Simulation summary

formula, space group, case, method, remark, result
ordered Al0.5Ga0.5CuO2, P-3m1, -, MACE-MPA-0 (machine-learned potential), -, lowest optical-branch frequency at the BZ center (negative for an imaginary mode) 62.42 cm⁻¹
lead tungsten oxide, I4_1/amd, -, r2SCAN, -, electron effective mass 0.90 m₀
Ba2CaHf3O9 (barium calcium hafnium oxide), P-3m1, -, r2SCAN, -, electron effective mass 0.49 m₀
CaMgZnN2 (calcium magnesium zinc nitride), P2/c, -, r2SCAN, -, orientationally averaged effective hole mass (harmonic average) 0.448 m₀
LaYAl2O6, I-42m, -0.5% uniaxial strain along [001], PBEsol, -, calculated lowest direct bandgap 3.645 eV
PtPdSi (platinum palladium silicide), P-62m, -0.5% equibiaxial strain in (0001), PBE, without LO-TO splitting, highest phonon wavenumber at q = 0 (without LO–TO splitting) 376 cm⁻¹
HgZnSe2, P63mc, -, PBEsol, -, compression modulus 56 GPa
TiGeSi, Fdd2, +1.2% [100]/[001] shear strain, LDA, -, DOS within ~0.2 eV of E_F 0.353 states/eV per atom; E_strained − E_unstrained 0.729 meV per atom; τ_shear 1.368 GPa
intermetallic MnRu3, P6_3/mmc, -, r2SCAN, -, calculated band-gap energy 0.0 eV
ordered In0.5Al0.5N, Pmc2_1, +0.8% equibiaxial strain in (001), PET-OMat-S (machine-learned potential), -, E_strained − E_unstrained 1.667 meV per atom; mean in-plane normal stress in the tension-positive convention 2.514 GPa
ZrNbO4, P-4m2, -, PBEsol, -, DOS within ~0.2 eV of E_F 0.635 states/eV per atom
ordered In0.5Ga0.5N, Cm, +1.5% axial strain in the [010] direction, GFN1-xTB (tight binding), -, E_strained − E_unstrained 1.107 meV per atom; longitudinal stress in uniaxial tension (+) or compression (−) 1.587 GPa